First-principles data

hexagonal SrNi2Zn3 [#191], Co(Ni), site fraction 1/12 / r²SCAN / a-axis lattice constant: 5.417 Å / lattice constant c: 3.860 Å / average nearest-neighbor distance at the 6-coordinate dopant site: 2.473 Å / volumetric strain based on volume per atom: -0.139 %
orthorhombic LaRh2P2 [#67], Hf(La), site fraction 1/6 / optB88-vdW (remark: doubtful: it includes the strain energy of another functional's geometry) / energy of substitution: 1.96 eV
monoclinic Sc4Al3N7 [#8], C(N) (site 4 of 7), site fraction 1/21 / HSE / calculated largest spacing between adjacent energy levels near the Fermi level: 1.190 eV / calculated HOMO-LUMO energy gap ΔE_HL: 0.000 eV
KAg2PSe4 [I-42m] / r2SCAN+rVV10 / atomic volume: 25.3 Å³/atom